Simulation summary

r2SCAN+rVV10 predicts that CaCu4As2 (space group R-3m) has a net spin moment of 0.00 μB/atom.
r2SCAN+rVV10 gives TlVS3 (space group P63mc) a net spin moment of 0.00 μB/atom.
r²SCAN gives V3O7 (trivanadium heptaoxide) (space group P63/m) a net spin moment of 0.10 μB/atom.
r²SCAN gives LuPd2Si2 (space group I4/mmm) a net spin moment of 0.00 μB/atom.
r²SCAN predicts that Pt5Si2 (space group Immm) has a net spin moment of 0.00 μB/atom.
r²SCAN predicts that LaCdPb (space group P-62m) has a net spin moment of 0.00 μB/atom.
r²SCAN gives TmAuIn (space group P-62m) (remark: 4f moments left out) a net spin moment of 0.00 μB/atom.
r²SCAN gives Co2BeSi2 (space group P-3m1) a net spin moment of 0.00 μB/atom.
r2SCAN+U predicts that Cs5Co2O7 (space group Fmmm) has a net spin moment of 0.07 μB/atom.
r2SCAN+U+rVV10 predicts that RbFeCl4 (rubidium tetrachloroferrate(III)) (space group Cmcm) has a net spin moment of 0.00 μB/atom.
r²SCAN predicts that CsAuTe (space group Pnma) has a net spin moment of 0.00 μB/atom.
GGA-PBE predicts that Eu2CoSi3 (space group Fmmm) has a net spin moment of 2.15 μB/atom.
GGA-PBEsol predicts that Sc2Ti2As3 (space group I213) has a net spin moment of 0.00 μB/atom.
r²SCAN predicts that HfSnO4 (space group P2/c) has a net spin moment of 0.00 μB/atom.
LDA gives LiRhTiO4 (space group Pmc21) a net spin moment of 0.00 μB/atom.
r²SCAN predicts that half-Heusler ZrPtSn has a net spin moment of 0.00 μB/atom.